At the PET-OMat-S (machine-learned potential) level, Ni3S (space group Cmcm) shows a minimum optical phonon frequency ω_min at the Γ point (imaginary modes negative) of 59.91 1/cm. According to r2SCAN+D3(BJ), GaTe (space group Cm) has a maximum phonon frequency at Γ (simulation cell) of 293.5 1/cm. At the optPBE-vdW level, SrPb5Se6 (space group C2/m) shows an E_f of -0.9 eV per atom. At the HISS level, AgAuCuNbTe4 (space group P222) shows a calculated bandgap energy of 1.6 eV.